First-principles data

Crystal & Symmetry & System & Theory & Remark & Result \\
\hline
solid Ga2(NEt2)2H4 & - & molecular crystal, space group P21/c, 2 formula units per primitive cell, hypothetical packing copied from the Al analogue & rev-vdW-DF2 & - & crystal density 1.458 g/cm³; unit-cell length along the unique axis 12.846 angstrom \\
vanadium disilicide (VSi$_{2}$) & P6$_{2}$22, hexagonal & antisite mixing between the sublattices, long-range atomic order 0.50, ordered limit 1, random limit 0 & PBEsol & the lattice partly rebuilt itself on relaxing; a cell changed shape, which a film might not allow & theoretical density 4.52 g/cm³; volume change relative to the perfect crystal with the same number of lattice sites (uncertainty at least 0.5 percentage points) 5.3 % \\
solid In(dmap)2(Me) & - & molecular solid in P$\bar{1}$, primitive cell of 2 formula units, assumed to pack like the corresponding gallium compound & rev-vdW-DF2 & - & crystal density 1.474 g/cm³ \\
polar orthorhombic (Pca21) HfO2 with In on 12.5% of the cation sites and Ta on 12.5% of the cation sites & - & stress-free, one quasi-random Hf24In4Ta4O64 cell & r²SCAN+rVV10 & - & calculated density 10.185 g/cm³; effective polar phonon frequency 304 cm^-1 \\
solid Mo(C2HF2N)(CO)5 (C2HF2N has SMILES [C-]#[N+]C(F)F) & - & molecular solid in P$\bar{1}$, primitive cell of 2 formula units, assumed to pack like the corresponding chromium compound & rev-vdW-DF2 & - & crystal density 2.091 g/cm³; lowest Γ-point optical phonon wavenumber 29 cm^-1 \\
wurtzite AlN with Gd on 16.7% of the cation sites & - & (0001) film at +3% biaxial strain, one quasi-random Al40Gd8N48 cell & r²SCAN+rVV10 & - & calculated density 4.363 g/cm³; effective polar phonon frequency (⊥ c) 548 cm^-1; effective polar-mode frequency along the c-axis 490 cm^-1 \\
gallium-doped wurtzite Zn$_{0.67}$Mg$_{0.33}$O (12.5% of the cation sites) with 6.25% compensating cation vacancies & - & zero pressure, one Zn$_{23}$Mg$_{16}$Ga$_{6}$O$_{48}$ SQS & r²SCAN+rVV10 & - & calculated density 4.595 g/cm³; effective polar phonon frequency (⊥ c) 437 cm^-1; effective polar-mode frequency along the c-axis 341 cm^-1 \\
m-Hf$_{0.5}$Zr$_{0.5}$O$_{2}$ (space group P21/c) with uncompensated oxygen vacancies at 1.56% of oxygen sites & - & film constrained in plane to the (001) net of the polar phase, biaxially strained by +2%, own lowest-energy orientation, alloy modeled by one Hf$_{16}$Zr$_{16}$O$_{63}$ SQS & r²SCAN+rVV10 & - & calculated density 7.931 g/cm³; effective polar phonon frequency 352 cm^-1 \\
O-deficient, Cd-doped monoclinic ZrO$_{2}$ (P21/c), 6.25% of cation sites holding Cd and 3.12% of O sites empty for charge neutrality & - & zero pressure, one Zr$_{30}$Cd$_{2}$O$_{62}$ SQS & r²SCAN+rVV10 & - & calculated density 5.805 g/cm³; effective polar phonon frequency 343 cm^-1 \\
tetragonal (P42/nmc) ZrO2 with Gd on 3.12% of the cation sites and Nb on 3.12% of the cation sites & - & stress-free, one quasi-random Zr30GdNbO64 cell & r²SCAN+rVV10 & - & calculated density 6.166 g/cm³; effective polar phonon frequency 210 cm^-1 \\
O-deficient, Ga-doped monoclinic ZrO$_{2}$ (P21/c), 6.25% of cation sites holding Ga and 1.56% of O sites empty for charge neutrality & - & film constrained in plane to the (001) net of the polar phase, biaxially strained by +1%, own lowest-energy orientation, alloy modeled by one Zr$_{30}$Ga$_{2}$O$_{63}$ SQS & r²SCAN+rVV10 & - & calculated density 5.817 g/cm³; effective polar phonon frequency 350 cm^-1 \\
polar orthorhombic (space group No. 29) ZrO$_{2}$ with Ge on 6.25% of cation sites and uncompensated V_O on 3.12% of the O sublattice & - & zero pressure, one Zr$_{30}$Ge$_{2}$O$_{62}$ SQS & r²SCAN+rVV10 & - & calculated density 5.895 g/cm³; effective polar phonon frequency 293 cm^-1 \\
solid Ga(tBu-dad)I2 & - & P21 molecular crystal, primitive cell of 2 formula units & rev-vdW-DF2 & - & crystal density 2.012 g/cm³; unit-cell length along the unique axis 10.707 angstrom \\
copper dialuminide (CuAl$_{2}$) & I4/mcm, tetragonal & random distribution of interstitial oxygen, concentration of 11.9 per 100 host sites & PBEsol & a cell changed shape, which a film might not allow & theoretical density 4.51 g/cm³; volume change relative to the perfect crystal with the same number of lattice sites (uncertainty at least 0.5 percentage points) 4.6 % \\
O-deficient, Nd-doped monoclinic ZrO$_{2}$ (P21/c), 12.5% of cation sites holding Nd and 3.12% of O sites empty for charge neutrality & - & zero pressure, one Zr$_{28}$Nd$_{4}$O$_{62}$ SQS & r²SCAN+rVV10 & - & calculated density 5.920 g/cm³; effective polar phonon frequency 328 cm^-1 \\
tetragonal (P42/nmc) ZrO2 with Be on 3.12% of the cation sites and compensating vacancies on 1.56% of the O sites & - & clamped to the polar phase's (001) plane at +2% biaxial strain, in its own lowest orientation, one quasi-random Zr31BeO63 cell & r²SCAN+rVV10 & the tetragonal cell is distorted, and is tetragonal only on average & calculated density 5.679 g/cm³; effective polar phonon frequency 264 cm^-1 \\
solid SnBr4 & - & molecular crystal, space group P21/c, 4 formula units per primitive cell & rev-vdW-DF2 & - & crystal density 4.021 g/cm³; unit-cell length along the unique axis 6.934 angstrom; lowest Γ-point optical phonon wavenumber 21 cm^-1 \\
solid Ga2(C2H7N2)2(Me)4 (C2H7N2 has SMILES CN(C)[NH-]) & - & molecular crystal, space group P$\bar{1}$, Z = 1 in the primitive cell & rev-vdW-DF2 & - & crystal density 1.448 g/cm³; lowest Γ-point optical phonon wavenumber 44 cm^-1 \\
charge-compensated Al-doped tetragonal Hf$_{0.5}$Zr$_{0.5}$O$_{2}$ (P42/nmc) with Al on 6.25% of cation sites and vacancies on 1.56% of O sites & - & film constrained in plane to the (111) net of the polar phase, biaxially strained by +2%, own lowest-energy orientation, alloy modeled by one Hf$_{15}$Zr$_{15}$Al$_{2}$O$_{63}$ SQS & r²SCAN+rVV10 & the tetragonal cell is distorted, and is tetragonal only on average & calculated density 7.900 g/cm³; effective polar phonon frequency 216 cm^-1 \\
AlN (wurtzite), Sc content 25% of cation sites & - & (0001) film, ε$_{xx}$ = ε$_{yy}$ = -1%, single SQS cell (Al$_{36}$Sc$_{12}$N$_{48}$) & r²SCAN+rVV10 & - & calculated density 3.400 g/cm³; effective polar phonon frequency (⊥ c) 639 cm^-1; effective polar-mode frequency along the c-axis 539 cm^-1 \\
GaN (wurtzite), Lu content 8.33% of cation sites & - & (0001) film, ε$_{xx}$ = ε$_{yy}$ = 0%, single SQS cell (Ga$_{44}$Lu$_{4}$N$_{48}$) & r²SCAN+rVV10 & - & calculated density 6.569 g/cm³; effective polar phonon frequency (⊥ c) 544 cm^-1; effective polar-mode frequency along the c-axis 510 cm^-1 \\
polar orthorhombic (Pca21) Hf0.75Zr0.25O2 with uncompensated vacancies on 4.69% of the O sites & - & stress-free, one quasi-random Hf24Zr8O61 cell & r²SCAN+rVV10 & - & calculated density 9.383 g/cm³; effective polar phonon frequency 312 cm^-1 \\
amorphous-phase ZrAl & - & prepared by the melt-quenching technique & PBEsol & a learned potential made the glass & mass per unit volume 5.05 g/cm³; volume change from the Cmcm crystal with as many atoms (uncertain by 0.5 points or more) 1.2 % \\
Mg-Ta co-doped wurtzite GaN with 25% Mg and 12.5% Ta on the cation sites & - & zero pressure, one Ga$_{30}$Mg$_{12}$Ta$_{6}$N$_{48}$ SQS & r²SCAN+rVV10 & - & calculated density 5.969 g/cm³; effective polar phonon frequency (⊥ c) 527 cm^-1; effective polar-mode frequency along the c-axis 487 cm^-1 \\
12.5 cat.% Y-doped tetragonal (P42/nmc) ZrO$_{2}$ with charge-compensating vacancies on 3.12% of the oxygen sites and the dopants filling consecutive cation planes perpendicular to the c axis of the polar phase & - & fully relaxed Zr$_{28}$Y$_{4}$O$_{62}$ supercell & r²SCAN+rVV10 & the tetragonal cell is distorted, and is tetragonal only on average; the atoms moved further after the cell was relaxed, which leaves some stress & calculated density 5.960 g/cm³ \\
P21/c ZrO$_{2}$ co-doped with 12.5% Gd and 6.25% Ce on the cation sublattice, charge-compensated by vacancies on 3.12% of O sites & - & zero pressure, one Zr$_{26}$Gd$_{4}$Ce$_{2}$O$_{62}$ SQS & r²SCAN+rVV10 & - & calculated density 6.079 g/cm³; effective polar phonon frequency 321 cm^-1 \\
wurtzite AlN with Zn on 8.33% of the cation sites and Sn on 8.33% of the cation sites & - & stress-free, one quasi-random Al40Zn4Sn4N48 cell & r²SCAN+rVV10 & - & calculated density 3.971 g/cm³; effective polar phonon frequency (⊥ c) 630 cm^-1; effective polar-mode frequency along the c-axis 566 cm^-1 \\
50 cat.% Zr-doped tetragonal HfO$_{2}$ (P42/nmc), dopants filling adjacent cation planes in turn normal to the polar-phase c axis & - & fully relaxed Hf$_{16}$Zr$_{16}$O$_{64}$ supercell & r²SCAN+rVV10 & - & calculated density 8.330 g/cm³; effective polar phonon frequency 178 cm^-1 \\
dimolybdenum nitride (Mo$_{2}$N) & I4$_{1}$/amd, tetragonal & randomly distributed substitutional Cl on N sites, c = 12.0/100 per lattice site, or 36% relative to N sites only & PBEsol & the perfect host distorts too; even the perfect host changes shape in PBEsol, so it may not keep this structure; the lattice partly rebuilt itself on relaxing; a cell changed shape, which a film might not allow; not fully relaxed & theoretical density 8.83 g/cm³; volume change relative to the perfect crystal with the same number of lattice sites (uncertainty at least 0.5 percentage points) 12.6 % \\
solid Ru(C5H4Me)2 & - & molecular solid in P21/c, primitive cell of 4 formula units, assumed to pack like the corresponding iron compound & rev-vdW-DF2 & - & crystal density 1.764 g/cm³; unit-cell length along the unique axis 7.632 angstrom; lowest Γ-point optical phonon wavenumber 26 cm^-1 \\
charge-compensated Gd-doped tetragonal ZrO$_{2}$ (P42/nmc) with Gd on 6.25% of cation sites and vacancies on 1.56% of O sites & - & zero pressure, one Zr$_{30}$Gd$_{2}$O$_{63}$ SQS & r²SCAN+rVV10 & - & calculated density 6.230 g/cm³; effective polar phonon frequency 224 cm^-1 \\
polar Pca2₁ phase of HfO$_{2}$ with 3.12 cat.% Ca and compensating vacancies on 1.56% of O sites & - & (001) film, ε$_{xx}$ = ε$_{yy}$ = +2%, single SQS cell (Hf$_{31}$CaO$_{63}$) & r²SCAN+rVV10 & - & calculated density 9.978 g/cm³; effective polar phonon frequency 283 cm^-1 \\